First-principles data

RhAg₃Cu₄ [P2/m] / GGA-PBEsol / average distance from the Rh site to its 12 nearest neighbors 2.726 angstrom
RhFeP₂ [P2₁/m] / GGA-PBEsol / average distance from the Rh site to its 12 nearest neighbors 2.677 angstrom